First-principles data

Compound	Space group	Theory	Largest atomic moment [μB]	Magnetisation [T]	Size of the spin polarisation at Fermi level [%]	Lead of parallel spins over the best other order [meV per magnetic atom]
GdZn$_2$	Imma, No. 74	DFT (PBE)	7.06	1.39	20	6.5